First-principles data

Q: What does r2SCAN meta-GGA give for the tetragonal Rh<sub>2</sub>ZrHf<sub>3</sub> (110) surface in P4/mmm, no. 123 (6.9 Å slab)?
A: The WF is 3.92 eV.

Q: What does DFT (PBEsol) give for the (11-20) surface of Sr2CaAg3 in P-3m1 (8.0 Å film)?
A: The WF is 2.74 eV.

Task: estimate the DFT (PBEsol) result for the (100) surface of V2MoB4 in Immm (7.5 Å film).
Answer: electronic density of states near the Fermi level (within about 0.2 eV) 0.490 states/eV per atom

Q: What does r2SCAN meta-GGA give for the monoclinic Ag<sub>2</sub>W<sub>5</sub> (100) surface in C2/m, no. 12 (9.2 Å slab)?
A: The γ<sub>surf</sub> is 1.56 J m-2.

Task: estimate the r2SCAN+D3(BJ) result for Rh substituting for Ir in Rb3IrO4 in I4/mmm (1 in 4).
Answer: calculated maximum bandgap in the neighbourhood of the Fermi energy 0.458 eV and calculated gap between the highest occupied and lowest unoccupied levels 0.000 eV

Q: What does HISS give for cadmium incorporated on the zinc sublattice (Cd<sub>Zn</sub>) (4-fold site) in orthorhombic GaZn<sub>3</sub>Ca<sub>2</sub>Ge<sub>4</sub> in C222, no. 21 (1/9 substitution)?
A: The electronic density of states near the Fermi level (within about 0.4 eV) is 0.160 states/eV per atom.

Q: What does DFT (PBEsol) give for a (110) film of LaAgCu (about 8 Å thick (on the ordered crystal's own axes), with Y for the outermost La)?
A: The nearest-neighbor distance averaged over all atoms is 2.637 Å, the height difference Δz between the highest and lowest atoms is 6.268 Å and the substituent–host nearest-neighbor distance in the film is 2.775 Å.

Q: What does HSEsol give for the trigonal ULi<sub>2</sub>N<sub>2</sub> (11-20) surface in P-3m1, no. 164 (3.4 Å slab) (remark: doubtful)?
A: The calculated energy gap is 0.27 eV.

Task: estimate the DFT (PBEsol) result for Hf substituting for Ba (4-fold site) in palmierite-type Ba3Nb2O8 in R-3m (1 in 6) (remark: doubtful: the moment doesn't fit the electron count, so bands are partly filled on this k-mesh).
Answer: net spin magnetisation per cell 1 μB and largest on-site spin moment 0.311 μB

Task: estimate the HISS+SOC result for the (100) surface of TaNbSn in I4mm (7.0 Å film).
Answer: WF 3.92 eV

Q: What does rev-vdW-DF2 give for chromium incorporated on the molybdenum sublattice (Cr<sub>Mo</sub>) in β-Mn-type Al<sub>2</sub>Mo<sub>3</sub>C (1/12 substitution) (remark: doubtful: it includes the strain energy of another functional's geometry)?
A: The energy of substitution is 0.13 eV.

Q: What does DFT (PBEsol) give for neutral carbon in an interstitial position (C<sub>i</sub>) in tetragonal Al<sub>4</sub>Co<sub>5</sub>Mn in P4/mmm, no. 123 (40-atom supercell)?
A: The electronic density of states near the Fermi level (within about 0.4 eV) is 0.547 states/eV per atom, the net spin magnetisation per cell is 18.03 μB and the largest on-site spin moment is 3.045 μB.